Simulation summary

According to DD-PBE0 on HSE06 geometries, Pd on Ti's site in rutile TiO2 (P42/mnm) (charge +1, spin 1/2, about C1 symmetry, nucleus: Ti with 6 O at 1.80 to 2.16 Å, 2.16 Å from the atom with the most spin) (remark: not checked against measurements; a lower, rearranged state exists; the sign means little, as η is near 1) has a nuclear quadrupole coupling constant CQ of ⁴⁷Ti of -23.1 MHz.
At the PBEsol on HSE06 geometries level, the magnesium-titanium pair (MgHf–TiHf) in HfO2 (hafnium oxide) (Pca21) (charge -1, spin 1/2, about C1 symmetry, nucleus: Ti with 7 O at 1.78 to 2.52 Å, part of the defect, 3.53 Å from the atom with the most spin) (remark: not checked against measurements; this charge is never the stable one; the electron may be partly the host's own; the sign means little, as η is near 1) shows a nuclear quadrupole coupling constant CQ of ⁴⁷Ti of -37.4 MHz.